Li3NbO4 in I-43m; hybrid DFT (HSE06); calculated largest spacing between adjacent energy levels near the Fermi level: 5.653 eV; calculated HOMO-LUMO gap: 5.653 eV
SrBi2O6 in P-31m; hybrid DFT (HSE06); calculated largest spacing between adjacent energy levels near the Fermi level: 2.701 eV; calculated HOMO-LUMO gap: 2.701 eV [experiment: optical gap 2.0 eV (diffuse reflectance)]
Zn2HgMg2Te5 in Imm2; hybrid DFT (HSE06); calculated largest spacing between adjacent energy levels near the Fermi level: 1.760 eV; calculated HOMO-LUMO gap: 1.760 eV
SnCdNa2Te4 in I-4, Pb-on-Sn substitution, 1 in 4; DFT (PBEsol) (remark: doubtful); calculated largest spacing between adjacent energy levels near the Fermi level: 0.806 eV